First-principles data

1. orthorhombic In₃PAs₂ [Imm2, orthorhombic], (100) slab, 8.5 Å slab: WC (remark: doubtful: it includes the strain energy of another functional's geometry) surface formation energy 0.6 J/m²
2. monoclinic Ag₄Cu [C2/c, monoclinic], (001) slab, 9.2 Å slab: HISS (remark: doubtful: it includes the strain energy of another functional's geometry) surface formation energy 0.9 J/m²
3. orthorhombic BaPtAl₂ [Cmcm, orthorhombic], (001) slab, 11.0 Å slab: HSE12s (remark: doubtful: it includes the strain energy of another functional's geometry) surface formation energy 1.0 J/m²
4. alpha′-Ag₃In, (311) slab, 7.5 Å slab: rMS-RPBEl (remark: doubtful: it includes the strain energy of another functional's geometry) surface formation energy 0.8 J/m²
5. hexagonal SrCu₂Sn [P6₃/mmc, hexagonal], (101̄0) slab, 7.6 Å slab: PET-OMAD-S (machine-learned potential) surface formation energy 1.0 J/m²
6. BiIn3S6 [P21/m], (010) surface, 3.9 Å film: PET-OMat-S+D3(BJ) (machine-learned potential) surface formation energy 0.4 J/m²
7. tetragonal ZrW₂MoN₂ [P4mm, tetragonal], (110) slab, 8.5 Å slab: PET-MAD-S 1.6 (machine-learned potential) surface formation energy 1.9 J/m²
8. monoclinic La₃FeAu [C2/m, monoclinic], (010) slab, 3.8 Å slab: PBEsol surface formation energy 0.8 J/m²
9. Sc2N [R-3m], (11-20) surface, 9.6 Å film: SOGGA (remark: doubtful: it includes the strain energy of another functional's geometry) surface formation energy 1.9 J/m²
10. cubic Ti₆In₂N [Fm3̄m, cubic], (111) slab, 14.3 Å slab: PBEsol surface formation energy 1.9 J/m²
11. tetragonal In₅PAs₄ [I4/mmm, tetragonal], (001) slab, 14.0 Å slab: HSE06 (remark: doubtful: it includes the strain energy of another functional's geometry) surface formation energy 0.3 J/m²
12. orthorhombic Ir₂Pt [Cmcm, orthorhombic], (001) slab, 9.6 Å slab: vdW-DF (remark: doubtful: it includes the strain energy of another functional's geometry) surface formation energy 2.5 J/m²
13. orthorhombic BeZnSe₂ [Pmn2₁, orthorhombic], (010) slab, 7.6 Å slab: PBEsol surface formation energy 0.5 J/m²
14. trigonal YZr₂N₃ [P3̄m1, trigonal], (101̄0) slab, 14.2 Å slab: LDA (remark: doubtful: it includes the strain energy of another functional's geometry) surface formation energy 3.3 J/m²
15. Mg2Ni4C [I41/amd], (001) surface, 16.8 Å film: PBEsol surface formation energy 1.5 J/m²
16. KBiS2 [P-3m1], (10-10) surface, 3.5 Å film: MS1 (remark: doubtful: it includes the strain energy of another functional's geometry) surface formation energy 0.5 J/m²
17. tetragonal Cs₂GeCl₅Br [I4mm, tetragonal], (100) slab, 14.7 Å slab: HISS (remark: doubtful: it includes the strain energy of another functional's geometry) surface formation energy 0.1 J/m²
18. orthorhombic MnPt₅ [Cmmm, orthorhombic], (010) slab, 11.7 Å slab: PBEsol surface formation energy 2.1 J/m²
19. trigonal Ga₂Al₂NP₃ [P3m1, trigonal], (112̄0) slab, 3.7 Å slab: HSE06 (remark: doubtful: it includes the strain energy of another functional's geometry) surface formation energy 0.4 J/m²
20. tetragonal Ag₂HgI₄ (silver mercury iodide) [I4̄2m, tetragonal], (101) slab, 17.0 Å slab: HSE12s (remark: doubtful: it includes the strain energy of another functional's geometry) surface formation energy 0.1 J/m²
21. rhombohedral Ca₂RhAl [R3m, rhombohedral], (112̄0) slab, 8.4 Å slab: PET-OMAD-S (machine-learned potential) surface formation energy 0.8 J/m²
22. cubic Hf₄AuS₈ [F4̄3m, cubic], (001) slab, 5.2 Å slab: PET-OMat-S (machine-learned potential) surface formation energy 0.4 J/m²
23. BaAuZn2Si [I4mm], (100) surface, 4.4 Å film: LDA surface formation energy 1.2 J/m²
24. tetragonal WNi₂Cu [P4/mmm, tetragonal], (110) slab, 3.8 Å slab: MS0 (remark: doubtful: it includes the strain energy of another functional's geometry) surface formation energy 2.6 J/m²
25. orthorhombic Ti₂TaSi₆ [C222, orthorhombic], (001) slab, 6.5 Å slab: PET-OMat-S (machine-learned potential) surface formation energy 1.6 J/m²
26. tetragonal Y₃Pd₂ [P4/mbm, tetragonal], (100) slab, 15.4 Å slab: r²SCAN+D3(BJ) surface formation energy 1.5 J/m²
27. trigonal BaVRuO₆ [P312, trigonal], (112̄0) slab, 10.2 Å slab: r²SCAN (remark: not the ground state) surface formation energy 0.4 J/m²
28. Ga2PSb [P3m1], (11-20) surface, 4.1 Å film: PET-OMat-S (machine-learned potential) surface formation energy 0.3 J/m²
29. RuRh [P-3m1], (10-11) surface, 9.0 Å film: r²SCAN surface formation energy 3.1 J/m²
30. orthorhombic Ca₂SnO₄ (calcium orthostannate) [Pbam, orthorhombic], (100) slab, 11.5 Å slab: r²SCAN surface formation energy 1.7 J/m²
31. orthorhombic Cd₄HgSSe₄ [Imm2, orthorhombic], (100) slab, 6.4 Å slab: PBEsol surface formation energy 0.4 J/m²
32. PbFCl-type HoSF, (100) slab, 5.6 Å slab: SevenNet-0 (machine-learned potential) surface formation energy 0.8 J/m²